Simulation summary

formula  symmetry  case  theory  net moment change per monovacancy (ΔM<sub>vac</sub>) [μB]
CdZnP4  P41  neutral Cd vacancy  r2SCAN+rVV10  2
rhombohedral BiLuO<sub>2</sub>  R-3m, rhombohedral  neutral missing Bi atom (v<sub>Bi</sub>)  r2SCAN  0.00
monoclinic Hf<sub>2</sub>Sc<sub>2</sub>MnN<sub>5</sub>  C2/m, monoclinic  neutral missing N atom (v<sub>N</sub>)  r2SCAN  1.55
rhombohedral BiSiS<sub>3</sub>  R-3, rhombohedral  neutral missing Bi atom (v<sub>Bi</sub>)  r2SCAN+rVV10  0.00
SrLaCuO4  I4mm  neutral O vacancy  r2SCAN  0.00
trigonal Al<sub>2</sub>La<sub>3</sub>Se<sub>7</sub>  P3, trigonal  neutral missing Se atom (v<sub>Se</sub>)  r2SCAN+rVV10  0.00
trigonal BiMgSrI  P-3m1, trigonal  neutral missing I atom (v<sub>I</sub>)  r2SCAN+rVV10  1
Be4ThN4  Cmmm  neutral N vacancy  r2SCAN  0.00
orthorhombic HfGeTe<sub>4</sub>  Cmc2<sub>1</sub>, orthorhombic  neutral missing Ge atom (v<sub>Ge</sub>)  r2SCAN+rVV10  0.00
rhombohedral BiPb<sub>2</sub>CsSe<sub>2</sub>S<sub>2</sub>  R-3m, rhombohedral  neutral missing Pb atom (v<sub>Pb</sub>)  r2SCAN+rVV10  0.00
hexagonal AgRb<sub>5</sub>P<sub>2</sub>  P6<sub>3</sub>/mmc, hexagonal  neutral missing Ag atom (v<sub>Ag</sub>)  r2SCAN  0.97
monoclinic Hf<sub>4</sub>Ca<sub>3</sub>SrO<sub>12</sub>  Pm, monoclinic  neutral missing O atom (v<sub>O</sub>)  r2SCAN  0.00